Formula & Symmetry & System & Theory & Remark & Computed band gap [eV] & experimental value \\
\hline
orthorhombic Cs$_3$Na$_3$O$_2$Br$_2$ & Fmmm & - & HSE06@PBE & - & 2.39 & - \\
tetragonal InGa$_2$PSb$_2$ & I$\bar{4}$m2 & - & LDA & - & 0.00 & - \\
orthorhombic HfTi$_3$O$_8$ & Immm & - & HSE06 & - & 3.54 & - \\
cubic MgCuAl$_4$O$_8$ & F$\bar{4}$3m & +2% uniaxial strain along [001] & PBEsol & - & 0.00 & - \\
Ru4GeSi3 & R3 & +1.5% uniaxial strain along [0001] & GW (G0W0@PBE) & doubtful: the step to a band edge, which was taken from another method's bands, may not hold here & 0.27 & - \\
PdTa$_2$S$_3$Se$_3$ & - & two-dimensional crystal, +1.2% uniaxial strain in its plane, at right angles to a shortest lattice vector & PBE & - & 0.00 & - \\
monoclinic AuSb$_4$ & C2/c & - & WC & - & 0.00 & - \\
monoclinic MgSiO$_3$ & Cm & at 10 GPa & HSE06@PBE & - & 4.14 & MgSiO3 (enstatite, Pbca) at ambient pressure: band gap 8.8 eV (300 K, normal-incidence specular reflectance) \\
rhombohedral La$_2$Au$_4$AgPb & R$\bar{3}$m & on the lattice of La2Au4AgGa & LDA (VWN) & - & 0.00 & - \\
rhombohedral Ge$_3$Si$_3$N$_8$ & R$\bar{3}$m & +0.5% biaxial strain in the (0001) plane & HSE06@PBE & - & 2.80 & - \\
monoclinic Mg$_6$SnZnSe$_8$ & C2/m & -1% biaxial strain in the (001) plane & HSE06@PBE & - & 0.76 & - \\
trigonal WMoS$_3$Se & P3m1 & -1.5% biaxial strain in the (0001) plane & HSE06@PBE & - & 1.24 & - \\